Calculations on the (110) surface of WGeSi in I4mm (11.6 Å film) with RPBE yield a density of states within about 0.2 eV of the Fermi level of 0.608 states/eV per atom.
With PBEsol, we obtain for a neutral vacant Si site (Va(Si)) (site 2 of 4) in ordered Sn0.2Si0.8C in R3m, rhombohedral (40-atom supercell, elemental reference states) a defect formation energy of 7.1 eV.
Calculations on the (11-20) surface of Al4PAs2Sb in P3m1 (8.2 Å film) with PBE0@PBE yield an ionization potential of 5.9 eV.
Calculations on a neutral vacant Si site (Va(Si)) in ordered Ge0.5Si0.5SSe in C2, monoclinic (30-atom supercell, elemental reference states) with LDA yield a defect formation energy of 3.4 eV.
Calculations on a neutral Se-on-W antisite (Se(W)) in 2H-WSe2 (+1% biaxial strain in the (0001) plane, 24-atom supercell) with HSEsol (remark: doubtful) yield a net spin moment of the cell of 0.500 μB and a largest spin moment on one atom of 0.095 μB.
Calculations on a freestanding sheet of TlF-I (4-layer-thick film) with HSE06@PBE yield a calculated smallest direct gap of 3.952 eV.
With PET-OMAD-S (machine-learned potential), we obtain for a sheet of BiSbTeSe2 an energy of formation of -0.2 eV per atom.
Calculations on Nb at the Ta position (Nb(Ta)) in TaWSi4 in Cmmm, orthorhombic (1 of 6 replaced) with r²SCAN yield a density of states within about 0.4 eV of the Fermi level of 0.236 states/eV per atom.